Simulation summary

Compound	System	Functional	Remark	Result
a-TiO₂ with an OH site density of 4.1 sites/nm²	reaction O-H* + TiCl4 → O-TiCl3* + HCl at a full inhibitor layer of bis(dimethylamino)dimethylsilane (bound by SiMe2(NMe2)2 + H* → SiC4H12N* + C2H7N; 2.0 per nm²), surface cell area 1.46 nm²	rev-vdW-DF2//r2SCAN+rVV10	not checked against measurements; one patch of a glass that a learned potential made	E(separated products) − E(separated reactants) 0.47 eV
H/Si(110) (1 H on each first-layer Si)	reaction PCl3 → PCl2* + Cl* (opening one of the surface's Si-Si bonds), surface cell area 1.25 nm²	r2SCAN+rVV10	not checked against measurements	ΔE, separated reactants → adsorbed products, annealed surface 0.18 eV
BPSG dielectric containing three boron and two phosphorus atoms per 14 silicon atoms (represented by Si₂₈B₆P₄O₇₅)	reaction P-O + HF → P-F + H-O of one molecule with one P-O bond, one representative bond, r = 1.57 Å, attacked atom P (neighbors O ×4), leaving atom O (neighbors P ×1, Si ×1, bond angle 134°)	rev-vdW-DF2 on r2SCAN+rVV10 geometries	the same calculation in r2SCAN+rVV10 missed its lab check on reaction energies; the glass is a bond-switching model	energy change on reaction, starting from the free gas and the gas-free glass (negative when favoured) -0.16 eV
bare W(110) surface	reaction HfCl4 → HfCl3* + Cl* at a full inhibitor layer of methanesulfonic acid (bound by MeSO3H → CH3SO3* + ½ H2; 6.1 per nm²), surface cell area 1.48 nm²	r2SCAN+rVV10	not checked against measurements; a product has no bond to the surface, and might desorb; includes a rearrangement of the surface; the inhibitors move aside, over an unknown barrier	energy change of reaction from isolated reactants to adsorbed products -1.20 eV
clean Si(001)-2×1, with its top layer of Ge	reaction Si (adatom) + Ge (top layer) → Si (top layer) + Ge (adatom) (an adatom's exchange into the top layer), 2.36 nm² cell	HSE06-D3(BJ)//r2SCAN+rVV10	not checked against measurements	reaction energy, E(products) − E(reactants) -0.03 eV; ΔEr to the product at the lowest-energy site found -0.28 eV
H/O/TiN(111) with a full O layer on the next-layer N sites and an H:O ratio of 1:3, H sitting on O	reaction O-H* + Si(nPr)(OMe)3 → O-Si(nPr)(OMe)2* + MeOH (Si(nPr)(OMe)3 = trimethoxy(propyl)silane), surface cell area 0.93 nm²	rev-vdW-DF2//r2SCAN+rVV10	not checked against measurements	energy change of reaction from isolated reactants to adsorbed products -1.25 eV; E(separated products) − E(separated reactants) -0.69 eV; energy of desorption of the volatile product 0.57 eV
CH₃CHCH₂* dissociation to CH₂CHCH₂* + H* on the RhAl(110) surface exposing both Al and Rh	-	r2SCAN+rVV10//rev-vdW-DF2	not checked against measurements	ΔrE for separately adsorbed species -0.17 eV
AlF₃/α-AlF₃(011̄2) with one AlF₃ unit added	ligand transfer F* + BCl3 → Cl* + BFCl2, which hands Cl to the added Al atom (originally bonded to 5 F; already with 2 Cl in place of as many F), 1.92 nm² supercell	HSE06-D3(BJ)//r2SCAN+rVV10	not checked against measurements; other bonds change too; the product has a lower form	energy of reaction between the separated reactants and the separated products 0.26 eV; E_des(product) 0.24 eV